{"formula": "GaN", "case": "defect pair of a Li substitutional on Ga and an In substitutional on Ga, charge -1, spin 1/2, about Cs symmetry, nucleus: N with 4 Ga at 1.95 to 1.96 Å, 2.98 Å from the atom with the most spin, mean of 2 alike", "xc": "HSE06", "net p spin on the atom (in its PAW sphere) [electrons]": 0.033}
{"formula": "monoclinic ZrO2", "sg": "P21/c", "case": "defect pair of interstitial O and a Si substitutional on Zr, charge -1, spin 1/2, about C1 symmetry, nucleus: O with 3 Zr at 2.01 to 2.16 Å and 1 O at 2.29 Å, 2.29 Å from the atom with the most spin", "xc": "HSE06", "remark": "this charge is never the stable one", "net p spin on the atom (in its PAW sphere) [electrons]": 0.022}
{"formula": "ZrHfO4", "sg": "Pc", "case": "Sc substitutional on Hf, polar orthorhombic phase, Hf and Zr in alternate (001) planes, charge 0, spin 1/2, about C1 symmetry, nucleus: O with 1 Sc at 2.16 Å, 1 Hf at 2.25 Å and 1 Zr at 2.27 Å, with the most spin", "xc": "HSE06", "remark": "a lower, rearranged state exists", "net p spin on the atom (in its PAW sphere) [electrons]": 0.662}
{"formula": "α-Al2O3", "sg": "R-3c", "case": "Ga on Al's site next to La on Al's site, charge +2, spin 1, about C1 symmetry, nucleus: O with 4 Al at 1.85 to 2.00 Å, 2.51 Å from the atom with the most spin", "xc": "HSE06", "net p spin on the atom (in its PAW sphere) [electrons]": 0.047}
{"formula": "MgO", "case": "defect pair of a Mg monovacancy and a F substitutional on O, charge 0, spin 1/2, about C4v symmetry, nucleus: O with 5 Mg at 2.01 to 2.06 Å, 3.06 Å from the atom with the most spin, mean of 4 alike", "xc": "HSE06", "remark": "HSE06, which gave the structure, may spread the hole too far", "net p spin on the atom (in its PAW sphere) [electrons]": 0.023}
{"formula": "cassiterite (SnO2)", "case": "defect pair of an In substitutional on Sn and an In substitutional on Sn, charge +1, spin 3/2, about C1 symmetry, nucleus: O with 1 Sn at 2.13 Å and 2 In at 2.22 to 2.29 Å, with the most spin", "xc": "HSE06", "remark": "a lower, rearranged state exists; a state with opposed spins is lower; the ground state is unsure", "net p spin on the atom (in its PAW sphere) [electrons]": 0.731}
{"formula": "AlN", "case": "defect pair of a Zn substitutional on Al and a Si substitutional on Al, charge +1, spin 1/2, about C1 symmetry, nucleus: N with 3 Al at 1.85 to 1.89 Å and 1 Zn at 1.95 Å, 3.28 Å from the atom with the most spin", "xc": "HSE06", "net p spin on the atom (in its PAW sphere) [electrons]": 0.050}
{"formula": "HfO2", "sg": "Pca21", "case": "La on Hf's site next to La on Hf's site, charge -1, spin 1/2, about C1 symmetry, nucleus: O with 2 Hf at 1.99 to 2.13 Å, 1 O at 2.25 Å and 1 La at 2.58 Å, 2.25 Å from the atom with the most spin", "xc": "HSE06", "remark": "this charge is never the stable one; the defect's images may have set the spin's place; the electron may be partly the host's own", "net p spin on the atom (in its PAW sphere) [electrons]": 0.362}
{"formula": "h-BN", "sg": "P63/mmc", "case": "Si on B's site next to a vacancy of N, at the measured lattice, charge -1, spin 1/2, about C2 symmetry, nucleus: N with 2 B at 1.42 to 1.43 Å and 1 Si at 1.86 Å, 1.86 Å from the atom with the most spin, mean of 2 alike", "xc": "HSE06", "net p spin on the atom (in its PAW sphere) [electrons]": 0.009}
{"formula": "α-quartz SiO2", "sg": "P3221", "case": "defect pair of a Hf substitutional on Si and a F substitutional on O, charge 0, spin 1/2, about C1 symmetry, nucleus: O with 1 Si at 1.60 Å and 1 Hf at 1.91 Å, 4.58 Å from the atom with the most spin", "xc": "HSE06", "remark": "this charge is never the stable one", "net p spin on the atom (in its PAW sphere) [electrons]": 0.014}
{"formula": "cubic In2O3", "case": "Os substitutional on In, charge +2, spin 3/2, on the In site with 6 O at a mean 2.18 Å, about S6 symmetry, nucleus: O with 1 Os at 1.97 Å and 3 In at 2.24 to 2.33 Å, 1.97 Å from the atom with the most spin, mean of 6 alike", "xc": "HSE06", "net p spin on the atom (in its PAW sphere) [electrons]": 0.059}
{"formula": "cubic Y2O3", "sg": "Ia-3", "case": "Sn on Y's site, charge 0, spin 1/2, on the Y site with 6 O at a mean 2.28 Å, about S6 symmetry, nucleus: O with 3 Y at 2.26 to 2.33 Å and 1 Sn at 2.27 Å, 2.27 Å from the atom with the most spin, mean of 6 alike", "xc": "HSE06", "remark": "this charge is never the stable one", "net p spin on the atom (in its PAW sphere) [electrons]": 0.056}
{"formula": "rutile GeO2", "sg": "P42/mnm", "case": "Ga on Ge's site next to Si on Ge's site, charge +1, spin 1, about Cs symmetry, nucleus: O with 1 Si at 1.85 Å, 1 Ge at 2.07 Å and 1 Ga at 2.10 Å, 3.09 Å from the atom with the most spin", "xc": "HSE06", "net p spin on the atom (in its PAW sphere) [electrons]": 0.662}
{"formula": "rutile TiO2", "case": "Pd substitutional on Ti, charge -1, spin 1/2, about D2h symmetry, nucleus: O with 2 Ti at 1.86 to 1.87 Å and 1 Pd at 2.11 Å, 2.11 Å from the atom with the most spin, mean of 2 alike", "xc": "HSE06", "net p spin on the atom (in its PAW sphere) [electrons]": 0.052}
{"formula": "ZnO", "case": "defect pair of an O monovacancy and a Cu substitutional on Zn, charge 0, spin 1/2, about Cs symmetry, nucleus: O with 1 Cu at 1.95 Å and 3 Zn at 1.97 to 2.00 Å, 1.95 Å from the atom with the most spin, mean of 2 alike", "xc": "HSE06", "remark": "this charge is never the stable one", "net p spin on the atom (in its PAW sphere) [electrons]": 0.043}
{"formula": "β-Si3N4", "sg": "P63/m", "case": "Re on Si's site, charge 0, spin 1/2, about Cs symmetry, nucleus: N with 2 Si at 1.69 to 1.71 Å and 1 Re at 1.92 Å, 1.92 Å from the atom with the most spin, mean of 2 alike", "xc": "HSE06", "net p spin on the atom (in its PAW sphere) [electrons]": 0.049}